DFT results

DFT-HSE06 predicts that Mg4CuAg2 [No. 166] (remark: doubtful: it includes the strain energy of another functional's geometry) has a heat of formation of -0.1 eV per atom.

OFR2 gives Ca3IrAl3Si2 [P-62m] a heat of formation of -0.6 eV per atom.

HSE06+D3(BJ) predicts that Ti3S3Se2Te [R3] (+2.4% uniaxial strain along [0001]) has a near-Fermi-level density of states (DOS, window half-width ≈ 0.2 eV) of 0.156 states/eV per atom, a total energy per atom referenced to zero strain of 1.917 meV/atom and a uniaxial stress (+ tensile, − compressive) of 1.229 GPa.

HISS predicts that WReS3Te [P3m1] (+2.25% shear strain between [0001] and [1-100]) has a computed energy gap of 0.0 eV.

PBEsol+SOC gives Mg4MnSe2Te3 [No. 44] (remark: not the ground state) a largest atomic spin magnetic moment of 4.284 Bohr magnetons and a largest magnitude of the atomic orbital moment μL of 0.026 Bohr magnetons.

r2SCAN0 gives Ga4As3Sb [I-42m] a computed energy gap of 1.7 eV. When GaAs0.75Sb0.25 (alloy, F-43m) is measured, the band gap is 1.08 eV (film, 300 K, photoemission).

r2SCAN+SOC gives Al4SiGe3P4 [Cm] a heat of formation of -0.4 eV per atom.

r2SCAN+rVV10 predicts that AlNiP [I4/mmm] has a volume per atom of 13 Å³/atom.

DFT-HSE06 predicts that Fr2MgH4 [No. 139] (remark: doubtful: it includes the strain energy of another functional's geometry) has a heat of formation of -0.2 eV per atom.

SCAN gives ScInO3 [No. 148] a harmonic mean of the directional hole effective masses of 1.809 mₑ.

DFT-HSE06 gives BaIr2Ni [R3m] a heat of formation of -0.1 eV per atom.

PET-MAD-S 1.6 (machine-learned potential) predicts that In3Ga4P4As3 [No. 160] has a heat of formation of -0.4 eV per atom.

DFT-PBEsol gives K2CuCl [Cmcm] a K0 of 14 GPa.

vdW-DF-cx predicts that Y3ScPt4 [No. 123] (remark: doubtful) has a near-Fermi-level density of states (DOS, window half-width ≈ 0.2 eV) of 0.511 states/eV per atom.

SevenNet-0 (machine-learned potential) predicts that PbCdSnS3 [P3m1] (+0.75% biaxial strain in the (0001) plane) has a volume per atom of 25 Å³/atom.

r2SCAN+SOC predicts that Nb11Os [No. 71] has a near-Fermi-level density of states (DOS, window half-width ≈ 0.4 eV) of 1.080 states/eV per atom.

GAM predicts that CsScCdCl6 [No. 149] (remark: doubtful: it includes the strain energy of another functional's geometry) has a heat of formation of -1.7 eV per atom.

r2SCAN+D3(BJ) gives ZrPt2S2Se4 [No. 156] a density ρ of 7.277 g/cm³, an avg. NN distance rNN of 2.517 Å, an a of 3.688 Å, a unit-cell edge length c of 16.69 Å and an average of the 6 shortest interatomic distances from the Zr site of 2.618 Å.

DFT-HSE06 gives K2Pd3Te4 [No. 69] a density ρ of 5.391 g/cm³, an avg. NN distance rNN of 2.888 Å, an a of 6.706 Å, a unit-cell parameter b of 11.89 Å, a unit-cell edge length c of 14.03 Å and an average distance from Pd to its 4 nearest neighbors of 2.621 Å.

SCAN predicts that RuN2 [Pnnm] (+4.5% uniaxial strain along [001], other dimensions held) has a total energy per atom referenced to zero strain of 23.87 meV/atom and a uniaxial stress (+ tensile, − compressive) of 18.12 GPa.

DFT-HSE06 predicts that InAlPAs [P3m1] (+1.5% shear strain between [1-100] and [0001]) has a computed energy gap of 1.7 eV.

DFT-r2SCAN predicts that Cu2ZnCl4 [No. 121] has an εs of 6.

DD-RSH-CAM gives orthorhombic SiS2 (uniaxial [100] strain of +3%, laterally clamped) a computed energy gap of 5.3 eV.

PET-OMAD-S (machine-learned potential) gives ordered Sr0.75Ca0.25Se [No. 221] a K0 of 49 GPa.